DFT results

Crystal, Case, Method, Remark, "Hf 4f7/2 BE (vs. E_vac of the adsorbate-free surface, one-point calibration to experiment) [eV]"
clean monoclinic HfO2(-111) slab, "Hf atom (in C9H17HfN2; bonded to 2 N and 5 C, and to 3 O of the surface) of the adsorbed product of the step HfCp(NMe2)3 → Hf(C5H5)(NMe2)2* + NMe2*, adsorbate coverage of 0.76 per nm²", r2SCAN ΔSCF on r2SCAN+rVV10 geometries, "its lab check passed, but had no case like this; its calibration, in a metal, may not carry over; the product may have lower forms; less sure for a transition metal in a compound", 21.66
α-quartz SiO2(0001) surface at a geminal hydroxyl coverage of 9.7 nm⁻², "Hf atom (bonded to 4 I, and to O of the surface) of intact adsorbed HfI4, adsorbate coverage of 0.70 per nm²", HSE06 ΔSCF on r2SCAN+rVV10 geometries, "its lab check passed, but had no case like this; its calibration, in a metal, may not carry over; less sure for a transition metal in a compound", 22.66